Computed values

Q: What does PET-OMat-S (machine-learned potential) give for RhAsS(001) (space group P2<sub>1</sub>3) (5.8 Å film)?
A: The surface formation energy is 1.0 J/m^2.

Q: What does PBEsol+DMFT give for TiCrAs(10-10) (space group P-62m) (5.7 Å film)?
A: The max. long-lived d moment (PM state) is 2.932 μ_B and the maximum instantaneous local moment of a d shell is 3.349 μ_B.

Task: estimate the LDA result for MnAg<sub>3</sub>S<sub>4</sub>(100) (space group I-42m) (14.0 Å film).
Answer: magnetic moment per atom 0.3 μB per atom

Q: What does r2SCAN give for IrRhCo<sub>2</sub>Al<sub>4</sub> (space group P4/mmm) (remark: doubtful)?
A: The near-Fermi-level density of states (DOS, window half-width ≈ 0.4 eV) is 0.230 states/eV per atom, the spin polarization ratio near the Fermi energy is 28.66 %, the largest atomic spin magnetic moment is 0.886 μ_B and the mixing energy relative to RhCoAl<sub>2</sub> and IrCoAl<sub>2</sub> in the P4/mmm structure is 1.459 meV atom⁻¹.

Task: estimate the PBEsol result for ordered In<sub>0.4</sub>Al<sub>0.6</sub>P<sub>0.4</sub>As<sub>0.6</sub> (space group Imm2).
Answer: speed of sound (longitudinal, polycrystalline) 5.316 km/s, polycrystalline transverse sound velocity 2.917 km/s and Debye temperature Θ<sub>D</sub> from the average sound velocity 336.5 K

Q: What does HSE06 give for the (010) surface of AgGaSTe (space group Cc) (4.2 Å film)?
A: The electron affinity (EA) is 3.3 eV.

Q: What does LDA give for Co<sub>6</sub>BGe<sub>2</sub> (space group P-62m)?
A: The near-Fermi-level density of states (DOS, window half-width ≈ 0.4 eV) is 1.259 states/eV per atom, the spin polarization ratio near the Fermi energy is -48.32 % and the largest atomic spin magnetic moment is 0.948 μ_B.

Task: estimate the HISS result for a neutral S-on-Se antisite (next to 4 Hg) in Hg3Zn3S4Se2 (space group Pmm2) (24-atom cell).
Answer: theoretical widest band gap in the vicinity of the Fermi level 1.411 eV and theoretical occupied-unoccupied gap 1.411 eV

Task: estimate the r2SCAN result for dimanganese boride(010) (space group Fddd) (3.5 Å film).
Answer: work function Φ 3.7 eV

Task: estimate the r2SCAN result for Al incorporated on the Si sublattice (site 4 of 5) in Ta<sub>3</sub>Si<sub>5</sub>C<sub>8</sub> (space group Pm) (1 in 10).
Answer: a-axis lattice constant 5.647 Å, b-axis lattice constant 3.199 Å, unit cell dimension c 10.59 Å, average distance from the dopant site to its 4 nearest neighbors 2.019 Å and change in average atomic volume 1.030 %

Q: What does PET-OMat-S (machine-learned potential) give for Nb3TaCo4Si4 (space group Pmm2)?
A: The atomic volume is 14 Å3/atom.

Q: What does r2SCAN give for Y<sub>4</sub>InGaO (space group Pm)?
A: The near-Fermi-level density of states (DOS, window half-width ≈ 0.4 eV) is 0.500 states/eV per atom and the mixing energy relative to Y<sub>4</sub>In<sub>2</sub>O and Y<sub>4</sub>Ga<sub>2</sub>O in the P21/m structure is 13.86 meV atom⁻¹.

Q: What does PBEsol give for the (100) surface of IrPt3 (space group P4/nmm) (6.9 Å film)?
A: The surface formation energy is 2.5 J/m^2.

Q: What does HSE06 give for Ge incorporated on the B sublattice in NaBC (space group P6<sub>3</sub>/mmc) (1 in 18)?
A: The theoretical widest band gap in the vicinity of the Fermi level is 1.597 eV and the theoretical occupied-unoccupied gap is 0.000 eV.

Q: What does r2SCAN give for Ru incorporated on the Ir sublattice in half-Heusler ZrIrAs (1 in 8)?
A: The a-axis lattice constant is 6.119 Å, the average distance from the dopant site to its 8 nearest neighbors is 2.624 Å and the change in average atomic volume is -0.213 %.

Q: What does sX-LDA give for the (101) surface of ZnAl2Se4 (space group I-42m) (9.7 Å film)?
A: The theoretical electronic band gap is 2.6 eV.
Experiment gives bulk ZnAl2Se4 (I-4) a band gap of 3.5 eV (single crystal, 298 K).

Q: What does HSE06 give for Nb<sub>2</sub>Ti<sub>3</sub>C<sub>5</sub> (space group C2/m) (remark: doubtful: it includes the strain energy of another functional's geometry)?
A: The formation enthalpy is -0.9 eV atom⁻¹.

Q: What does SevenNet-l3i5 (machine-learned potential) give for Sc2Zr2Ag (space group I4/mmm) (remark: without LO-TO splitting)?
A: The top zone-centre optical mode is 196 1/cm.

Q: What does PBEsol+DMFT give for RuAgBi<sub>2</sub>O<sub>6</sub> (space group R3)?
A: The max. long-lived d moment (PM state) is 2.280 μ_B and the maximum instantaneous local moment of a d shell is 2.608 μ_B.

Q: What does GAM give for W incorporated on the Al sublattice (site 3 of 3) in MoAl<sub>5</sub> (space group P6<sub>3</sub>22) (1 in 30)?
A: The substitution energy is 1.4 eV.

Q: What does vdW-DF2 give for ordered Sr<sub>1.25</sub>Ca<sub>0.75</sub>Ni (space group P1) (remark: doubtful: it includes the strain energy of another functional's geometry)?
A: The formation enthalpy is -0.2 eV atom⁻¹.

Task: estimate the vdW-DF2 result for Ge<sub>4</sub>C(11-20) (space group R-3m) (7.4 Å film).
Answer: work function Φ 4.9 eV

Task: estimate the HSE12 result for CaMg<sub>6</sub>Cu<sub>6</sub> (space group P6/mmm).
Answer: near-Fermi-level density of states (DOS, window half-width ≈ 0.4 eV) 0.317 states/eV per atom

Task: estimate the HISS+SOC result for Li<sub>2</sub>SrSnSe<sub>4</sub>(100) (space group I-42m) (3.5 Å film).
Answer: theoretical minimum direct energy gap 3.260 eV